The reaction O-AlEt2* + O3 → O-AlEt(OOOEt)* (oxidant's insertion; following O-H* + AlEt3 → O-AlEt2* + C2H6; the grafted Al is bonded to one O and one OH of the surface) on α-cristobalite SiO2(101) with single silanols (one OH per surface Si) at 4.9 per nm² (surface supercell of 1.63 nm²) was studied in r2SCAN+rVV10, where its Al–O distance for the bond formed in the reaction, in the product equals 1.81 angstrom and its C–O distance for the bond formed in the reaction, in the product equals 1.44 angstrom.
Within r2SCAN+rVV10, the etch step (*Ge)SiH2(OH) + H(g) → *Ge• + SiH3(OH)(g) (H• breaking the last Si-Ge back bond, from the Si side) on Ge(111) whose top-layer Ge atoms each carry one H (cell area 1.25 nm²) (remark: not checked against measurements) is found to have an adsorption energy before reaction (negative if bound) of -0.05 eV, a ΔE (separated reactants → separated products) of -1.14 eV, a ΔE from separated reactants to adsorbed products, prior to desorption of -1.39 eV and an energy of the desorbed gaseous product relative to its adsorbed state of 0.25 eV.
Within HSE06 ΔSCF on r2SCAN+rVV10 geometries, a Ta atom (in C8H19N2Ta; bonded to 2 N, and to 3 O of the surface) of the adsorbed product of the step O-H* + O-Ta(NtBu)(NEt2)2* → (O)2Ta(NtBu)(NEt2)* + HNEt2 (earlier: Ta(NtBu)(NEt2)3 binds at O-H and loses NEt2 as HNEt2) on a-InGaZnO4 functionalized with OH at 6.9 groups/nm² (surface coverage 0.86 nm⁻²) (remark: not checked against measurements; one small patch, and a learned potential made the glass; the surface is metastable, as it has a lower form; the product may have lower forms; less sure for a transition metal in a compound) is found to have a core-level Ta 4f7/2 binding-energy shift (relative to Ta bonded to 4 N in gaseous Ta(NtBu)(NEt2)3) of -0.01 eV.
the reaction SiH3N(CH3)2* → SiH2N(CH3)2* + H* on Si-terminated tetragonal WSi2(112) precovered with 14.5 Si per nm² (1.24 nm² cell) was studied in harmonic transition-state theory on optB88-vdW//rev-vdW-DF2 (remark: the same calculation in rev-vdW-DF2 missed its lab check on clean surfaces' barriers; the search may have missed a lower arrangement of the layer; may be too fast, as any rise to the separated fragments isn't counted), where its log10 of the forward rate constant in s⁻¹ at 200 °C equals 5.0, its log10 of the forward rate constant in s⁻¹ at 300 °C equals 6.3, its log10 of the forward rate constant in s⁻¹ at 400 °C equals 7.2 and its log10 of the reaction probability per gas-surface collision at 300 °C equals -1.9.
The band of the antisymmetric C-H stretch of CH3 bonded to Si (3 modes per cell) at the reacting site after the step SiMe2(NMe2)2 → SiMe2(NMe2)* + NMe2* on bare monoclinic HfO2(-111) (1.3 nm² cell) was studied in r2SCAN+rVV10 (remark: such values missed their lab check in r2SCAN+rVV10; the product may have lower forms), where its harmonic freq. (intensity-weighted avg.) equals 3099 cm⁻¹, its ν_anh (Morse estimate) equals 2966 cm⁻¹ and its harmonic wavenumber after deuteration (H → D) equals 2292 cm⁻¹.
WBr5 + BCl3 → WBr4Cl + BBrCl2 (gas-phase ligand exchange) was studied in CCSD(T)//ωB97X-D3(BJ) (remark: not checked against measurements; strong spin-orbit coupling is left out), where its enthalpy of reaction at 298 K equals 13.0 kJ/mol.
cation-codoped polar orthorhombic HfO2 containing La (3.12% of cation sites) and P (3.12% of cation sites) (stress-free, one Hf30LaPO64 SQS, monodomain, 1 = long axis, 3 = polarization direction with fluorite as the nonpolar reference) was studied in r2SCAN (remark: not checked against measurements), where its elastic stiffness C11 equals 325 GPa, its elastic stiffness C22 equals 366 GPa, its elastic stiffness C33 equals 367 GPa, its elastic stiffness C23 equals 134 GPa, its elastic stiffness C13 equals 106 GPa and its elastic stiffness C12 equals 125 GPa.
Within PBEsol on r2SCAN geometries, iron diffusing by the vacancy mechanism in trigonal Ni2Al3 (P-3m1) (occupying the Ni lattice site, associated with a missing Ni atom) is found to have a magnetic moment of Fe in the lowest-energy state of 0 Bohr magnetons.
An ordered monolayer of the phosphonic acid C12H11O3P (R-PO(OH)2 → RPO3H* + ½ H2, R = biphenyl-4-yl) on pristine (110) facet of Ta (molecules packed at 5.21 per nm², 2 to a cell) was studied in r2SCAN+rVV10 on rev-vdW-DF2 geometries (remark: not checked against measurements; a proton has passed between the heads, so the equation gives their average form), where its SAM formation energy per molecule vs the unfunctionalized surface and gas-phase precursor (negative if exothermic) equals -3.43 eV.
Substitutional magnesium on the zirconium site adjacent to substitutional carbon on the oxygen site in m-zirconium dioxide (charge 0, spin 1, on the O site with 3 Zr at a mean 2.09 Å, about C1 symmetry, nucleus: Zr with 6 O at 2.11 to 2.20 Å and 1 C at 2.36 Å, 2.36 Å from the atom with the most spin) was studied in DD-PBE0 on HSE06 geometries (remark: the isotropic part is numerically unsure by about 3 MHz; the isotropic part lacks core polarization), where its ⁹¹Zr Fermi contact term A_iso equals -32.0 MHz.
A free-standing (111) slab, 0.71 nm thick, of cubic Au (gold) (Fm-3m) (slab of 3 atomic layers, ordered O adlayer (6.8 atoms/nm²) on the top surface) was studied in PBEsol on rescaled r2SCAN geometries (remark: this method missed its lab check on elements' work functions; partly reconstructed from the ideal cut), where its electron work function W, mean of the top and bottom sides equals 5.74 eV.
Within HSE06, As on Si's site next to Mg on Si's site in 4H-SiC (P63mc) (4H polytype, charge 0, spin 1/2, on the quasi-cubic site of Si and the quasi-cubic site of Si, about C1 symmetry) is found to have a sum of As atomic spin populations of 0.00 electrons, a sum of C atomic spin populations of 0.91 electrons, a sum of Mg atomic spin populations of 0.06 electrons and a sum of Si atomic spin populations of 0.03 electrons.
Al(CH3)3 adsorbed on Rh(211) precovered with 1.7 hfac per nm² (1.78 nm² cell, hfac: hexafluoroacetylacetonate) was studied in rev-vdW-DF2 (remark: the layer rearranges into a higher form than its reference, and a lower one may exist; an adsorbed state may be short-lived; it may split as it lands; the layer has a lower arrangement that the search missed; the search may have missed a lower arrangement of the layer), where its sum of net atomic Bader charges over the adsorbate equals 1.16 e, its ΔΦ_ads equals -0.19 eV and its highest unscaled harmonic adsorbate frequency ω_max equals 3070 cm⁻¹.
Within PBEsol ΔSCF on r2SCAN+rVV10 geometries, a C atom (in CHO2; bonded to H and 2 O) of the adsorbed product of the step OH* + HCOOH → O2CH* + H2O on hydroxyl-terminated beta-Ga2O3 (010) surface carrying 5.8 OH/nm² at terminal sites and 5.8 OH/nm² at bridging sites (surface coverage 0.73 nm⁻²) (remark: not checked against measurements; the product may have lower forms; less sure, as electrons probably drifted into a level that the hole pulls down) is found to have a shift in carbon 1s binding energy from that of carbon bonded to H and 2 O in HCOOH vapour of -1.96 eV.
A surface Mg atom (bonded to 4 O, and to F of the adsorbate; 0.1 Å below the adsorbate-free surface's top heavy atom; one of 2 alike) beside the adsorbed product of the step WF6 → WF5* + F* on clean (100)-oriented MgO surface (surface coverage 0.71 nm⁻²) was studied in PBEsol ΔSCF on r2SCAN+rVV10 geometries (remark: its lab check passed, but had no case like this; the product may have lower forms), where its ΔBE(Mg 2p3/2) vs. the substrate peak equals 1.19 eV.
Within optB88-vdW//rev-vdW-DF2, the elementary step SiH3Cl* → SiH2Cl* + H* on the Ni/Si-terminated NiSi(111) surface precovered by 1.9 acac nm⁻² (1.54 nm² cell, acac: acetylacetonate) (remark: the same calculation in rev-vdW-DF2 missed its lab check on clean surfaces' barriers; getting through the layer probably has a higher barrier) is found to have a reaction barrier measured from the adsorbed reactant of 0.25 eV, a reverse activation energy relative to the separately adsorbed products of 1.05 eV and a saddle-point energy with respect to the gaseous reactant of -0.32 eV.
Within r2SCAN, an In atom (bonded to 5 O and 1 H; to 6 O without the defect; 1.92 Å from the defect) at interstitial H (charge -1; as H on metal; nearest metals Zn at 1.7 Å, In at 1.9 Å, In at 3.1 Å, Zn at 3.2 Å and In at 3.2 Å) in a-InGaZnO (In:Ga:Zn = 4:1:1) (remark: not checked against measurements; a learned potential made the glass; usually not the lowest form at this charge; without the cell's charged background, about 0.2 eV higher per unit of positive charge; with the core hole its sign may differ) is found to have an initial-state ΔBE(In 1s) vs. the In mean in the defect-free film of -0.10 eV and an initial-state ΔBE(In 1s) vs. the same atom without the defect of 0.40 eV.
Within DD-PBE0 on HSE06 geometries, substitutional yttrium on the zirconium site adjacent to substitutional carbon on the oxygen site in HfZrO4 (HZO) (Pc) (polar orthorhombic phase, Hf and Zr in alternate (001) planes, charge +2, spin 1/2, on the O site with 2 Hf and 2 Zr at a mean 2.19 Å, about C1 symmetry, nucleus: Hf with 6 O at 2.02 to 2.30 Å and 1 C at 2.26 Å, 2.26 Å from the atom with the most spin) (remark: the isotropic part lacks core polarization) is found to have a ¹⁷⁷Hf isotropic hyperfine parameter a_iso of 43.3 MHz and an axial part (A∥ − A_iso)/2 of the ¹⁷⁷Hf hyperfine tensor of 10.9 MHz.
Substitutional arsenic on the nitrogen site in w-aluminum nitride (total spin moment of 1 μB in the +3 charge state and 2 μB in the +2 charge state) was studied in DD-r2SCAN (remark: the spin is unsure; such values missed their lab check), where its relaxation energy in charge state +3, from the equilibrium geometry of charge state +2 equals 1.12 eV and its relaxation energy in charge state +2, from the equilibrium geometry of charge state +3 equals 2.78 eV.
F penetration into Ti5Si3(0001) (Si/Ti termination) (most weakly bound atom of a 10.4 atoms/nm² F adlayer (5 per cell), the rest remaining adsorbed, from its most stable subsurface site within 2.15 Å of the surface to its most stable site at a depth of 2.15–4.3 Å) was studied in r2SCAN+rVV10 + harmonic transition-state theory on rescaled rev-vdW-DF2 geometries and vibrations (remark: not checked against measurements; the slab may have a lower magnetic state), where its log₁₀(k/s⁻¹) at 200 °C equals -3.0, its log₁₀(k/s⁻¹) at 300 °C equals -0.3 and its log₁₀(k/s⁻¹) at 400 °C equals 1.6.
Within DD-PBE0 on r2SCAN geometries, an excess W atom in non-crystalline TiO2 (charge state +6, E_F at midgap, averaged over the lowest-energy site of each cell) (remark: not checked against measurements; a learned potential made the glass) is found to have a dissolution energy with respect to a free W atom of -13.87 eV.
A surface Cl atom (bonded to Ru of the adsorbate; 2.3 Å above the adsorbate-free surface's top heavy atom) beside reacted RuO4 (split into ClO2Ru (with Cl from the slab, on Si) and 2 × O (on Si)) on Si(111), with one Cl on each top Si atom (coverage 0.87 per nm²) was studied in r2SCAN ΔSCF on r2SCAN+rVV10 geometries (remark: its lab check passed, but had no case like this; other products may be lower; less sure, as electrons probably drifted into a level that the hole pulls down), where its binding energy E_b of the chlorine 2p3/2 level with respect to the vacuum level of the surface without adsorbates (calibrated to one measured line) equals 203.88 eV.
Within RPBE//rev-vdW-DF2, the reaction Ti(N(CH3)2)2Cl2* → Ti(CH3NCH2)(N(CH3)2)Cl2* + H* on Si-terminated C54-TiSi2(111) precovered with 3.7 N(CH3)2 per nm² (1.36 nm² cell) (remark: it binds differently on the clean surface) is found to have a transition-state energy relative to that on the clean surface, both referenced to the gas phase of 0.58 eV.
Within LAK on r2SCAN geometries, an In atom (bonded to 6 O; to 5 O without the defect; 3.56 Å from the defect) at an O vacancy (charge +2; the missing O was bonded to 4 In; nearest metals In at 2.1 Å, In at 2.2 Å, In at 2.4 Å, In at 2.7 Å and In at 3.2 Å) in amorphous In-Ga-O with In:Ga = 2:1 (remark: such values missed their lab check, which had only other elements; a learned potential made the glass) is found to have a C_Q(¹¹⁵In) of -175 MHz.
Within LAK on r2SCAN geometries, an O atom (bonded to 3 In; 3.42 Å from the defect) at an O vacancy holding one H (charge +1; as H on metal; the missing O was bonded to 3 In; nearest metals In at 2.2 Å, In at 2.5 Å, In at 2.6 Å, In at 2.8 Å and Ga at 3.0 Å) in amorphous In-Ga-O with In:Ga = 3:1 (remark: such values missed their lab check; a learned potential made the glass) is found to have a ¹⁷O NMR quadrupolar coupling parameter C_Q of 4.14 MHz.
Within r2SCAN, manganese diffusing by the vacancy mechanism in cubic OsAl (Pm-3m) (occupying the Os lattice site, associated with a missing Os atom) (remark: this method missed its lab check; an upper bound) is found to have a Q at fixed vacancy concentration of 2.84 eV.
Within r2SCAN+rVV10, the etch step (*Si)2SiF2 + F2(g) → (*Si)SiF3 + *SiF (F2 breaking the Si-Si back bond; once the site has reacted with 1 F2) on fluorine-passivated Si0.5Ge0.5(100)-2×1 surface with a single F bonded to every dimer atom (attack on the 2.34 Å bond of Si, initial distances to F, F, Si and Si of 1.59, 1.59, 2.33 and 2.34 Å respectively, 1.22 nm² slab cell) (remark: one random arrangement of the alloy) is found to have a product-state Si-F distance, shorter of the two newly formed bonds of 1.61 angstrom and a d_FS(Si-F), longer of two new bonds of 1.64 angstrom.
Hf0.5Zr0.5O2 in the polar orthorhombic Pca2_1 structure with Gd replacing 6.25% and Ge replacing 3.12% of the cations, charge-balanced by vacancies on 1.56% of the O sites (stress-free, one Zr15Hf14Gd2GeO63 SQS, monodomain, 1 = long axis, 3 = polarization direction with fluorite as the nonpolar reference) was studied in PBEsol (remark: not checked against measurements; functionals disagree widely), where its e33 equals -1.19 C/m2.
Within r2SCAN, a Ga atom (bonded to 4 O; 3.11 Å from the defect) at interstitial H (charge -1; as H on metal; nearest metals Ga at 1.5 Å, Ga at 2.4 Å, Ga at 2.8 Å, Ga at 3.1 Å and Ga at 3.3 Å) in a-InGaZnO (In:Ga:Zn = 2:3:1) (remark: not checked against measurements; a learned potential made the glass; usually not the lowest form at this charge; includes a lasting rearrangement of the glass; without the cell's charged background, about 0.2 eV higher per unit of positive charge; with the core hole its sign may differ) is found to have an initial-state ΔBE(Ga 1s) vs. the Ga mean in the defect-free film of -0.17 eV and an initial-state ΔBE(Ga 1s) vs. the same atom without the defect of -0.10 eV.
Within HSE06 on r2SCAN geometries, an O atom (bonded to 1 In and 3 Zn at 1.92 to 2.24 Å) in a-InGaZnO (In:Ga:Zn = 1:3:6) (defect-free, melt-quenched sample 5) (remark: such values missed their lab check; a learned potential made the glass) is found to have a ¹⁷O NMR quadrupolar coupling parameter C_Q of -2.26 MHz.
Within optB88-vdW on rev-vdW-DF2 geometries, an ordered monolayer of the carboxylic acid C7HF5O2 (R-COOH → RCOO* + ½ H2, R = pentafluorophenyl) on pristine (100) facet of Cu (molecules packed at 2.63 per nm², 1 to a cell) (remark: not checked against measurements; noisy by about 0.05 eV) is found to have a surface work function prior to functionalisation of 4.83 eV.
[Pd(C3H3O4)(H2O)3]+ (solvent: water) (square planar, singlet, ligand bound by 1 carboxyl O, protonated at carboxyl O; ligand, in any protonation state: malonate) was studied in ωB97M-V/SMD//B3LYP-D4 with no outer waters, where its Pd IAO atomic charge equals 1.06 e, its IAO charge on the malonate ligand equals -0.60 e, its mean q_IAO per H₂O ligand equals 0.18 e and its most positive H atomic charge (IAO) equals 0.452 e.